Compound	Space group	Method	Cell volume per atom [Å³ per atom]
orthorhombic Ir2CdGa	Cmmm, No. 65	PET-OMat-S (machine-learned potential)	15.7